First-principles data

1. trigonal CaAl₁₂Si₄O₂₇ in P3̄: r2SCAN meta-GGA bulk modulus 225 GPa
2. tetragonal Rb₄Cd₃Br₁₀ in I4/mmm: r2SCAN+rVV10 electron effective mass 0.36 electron masses
3. orthorhombic MnCoP₂ in Pmc2₁: r2SCAN meta-GGA states at the Fermi level 0.41 per eV per atom
4. monoclinic Cr₂ZrTe₄ in C2/m: r2SCAN+rVV10 states at the Fermi level 0.37 per eV per atom
5. monoclinic Na₂Mg₃H₈ in C2/m: r2SCAN meta-GGA nearest neighbours (Mg–H) 1.93 Å, nearest neighbours (Na–H) 2.24 Å
6. orthorhombic Ca₂NiC₄ in Ibam: r2SCAN meta-GGA electron mass (along c) 0.19 m_e, electron mass (along a) 0.90 m_e, electron mass (along b) 3.6 m_e
7. tetragonal Ba₂Rh₃InSn₄ in P4̄m2: r2SCAN meta-GGA volume 24.7 Å³ per atom
8. monoclinic Y₂CuAu in P2₁/m: r2SCAN meta-GGA electrons per atom (filled shells, Y 4d) 2.1, band centre from the Fermi level (filled shells, Y 4d) -2.10 eV, electrons per atom (filled shells, Cu 3d) 9.7, band centre from the Fermi level (filled shells, Cu 3d) -3.18 eV, electrons per atom (filled shells, Au 5d) 9.5, band centre from the Fermi level (filled shells, Au 5d) -5.40 eV
9. orthorhombic Ta₅Ga in Cmmm: r2SCAN meta-GGA elastic constant (C11) 259 GPa, elastic constant (C12) 143 GPa, elastic constant (C13) 169 GPa, elastic constant (C22) 279 GPa, elastic constant (C23) 162 GPa, elastic constant (C33) 256 GPa
10. monoclinic Ba₂SnBiAs in P2₁/m: r2SCAN+rVV10 field gradient Vzz (Sn) -13.5 ×10²¹ V/m², field gradient's asymmetry (Sn) 0.52, field gradient Vzz (Bi) -61.2 ×10²¹ V/m², field gradient's asymmetry (Bi) 0.54, quadrupole coupling size (Bi) 624 MHz, highest NQR line (Bi) 101 MHz
11. rhombohedral Rb₄KTl₃Cl₈ in R3̄m: r2SCAN+rVV10 electrons per atom (filled shells, Tl 6p) 0.8, electrons per atom (filled shells, Cl 3p) 5.7, band centre from the valence band top (filled shells, Cl 3p) -1.38 eV
12. monoclinic NiRh₂Ir₈ in C2/m: r2SCAN meta-GGA electrons per atom (filled shells, Ni 3d) 8.8, band centre from the Fermi level (filled shells, Ni 3d) -2.12 eV, electrons per atom (filled shells, Rh 4d) 8.2, band centre from the Fermi level (filled shells, Rh 4d) -3.44 eV, electrons per atom (filled shells, Ir 5d) 7.8, band centre from the Fermi level (filled shells, Ir 5d) -3.89 eV
13. Sr6N3H2I in P-3m1: r2SCAN meta-GGA field gradient Vzz (H) 0.015 ×10²¹ V/m², field gradient's asymmetry (H) 0.00, quadrupole coupling size (H) 0.0010 MHz, highest NQR line (H) 0.0008 MHz, field gradient Vzz (I) 22.8 ×10²¹ V/m², field gradient's asymmetry (I) 0.00
14. rhombohedral TlPrTe₂ in R3̄m: r2SCAN+rVV10 hole mass (in the ab plane) 0.24 m_e, hole mass (along c) 0.20 m_e
15. hexagonal YIrGe in P6̄2m: r2SCAN meta-GGA mean Bader basin volume (Y) 14.1 Å³, mean Bader basin volume (Ir) 22.6 Å³, mean Bader basin volume (Ge) 18.4 Å³
16. monoclinic BiSiF₇ in P2₁: r2SCAN meta-GGA volume 13.2 Å³ per atom
17. azurite Cu₃(CO₃)₂(OH)₂: r2SCAN meta-GGA nearest neighbours (H–O) 0.97 Å, nearest neighbours (C–O) 1.28 Å, nearest neighbours (Cu–O) 1.93 Å
18. beta1-K₂ThF₆: r2SCAN meta-GGA gap slope with pressure 51.2 meV/GPa, calculated gap slope with log volume -2.50 eV, calculated least direct gap slope with log volume -2.21 eV, hydrostatic bulk modulus 48.8 GPa
19. orthorhombic Ca₂AuTe in Cmcm: r2SCAN+rVV10 absorption of a small sphere in water (400 to 700 nm) 11 μm²/μm³, absorption of a small sphere in water (700 to 1350 nm) 14 μm²/μm³
20. orthorhombic Y₆AlSe₄ in Cmcm: r2SCAN+rVV10 volume 25.1 Å³ per atom
21. trigonal PtAs in P3̄m1: r2SCAN meta-GGA (remark: metallic, and in good metals electrons carry most of the heat) electronic thermal conductivity by Wiedemann Franz at 300 K 78 W/(m K), bulk over shear modulus 3.94, longitudinal sound speed 3.91 km/s, transverse sound speed 1.70 km/s, mean sound speed 1.92 km/s, Debye temperature 213 K, minimum lattice thermal conductivity 0.56 W/(m K)
22. monoclinic RbBaSiO₃(OH) in P2₁: r2SCAN meta-GGA hole mass (at 20° from c) 2.8 m_e, hole mass (at 20° from the normal to the bc plane) 4.2 m_e, hole mass (along b) 9.0 m_e
23. orthorhombic CsLi₂Cd₂F₇ in Imm2: r2SCAN meta-GGA energy above hull 80 meV/atom, cohesive energy 3.75 eV/atom, density 4.86 g/cm³
24. Hf4Ni3Cu in Pmm2: r2SCAN meta-GGA colour CIELAB (L*) 77, colour CIELAB (a*) -2, colour CIELAB (b*) 4, colour CIELAB (C*) 4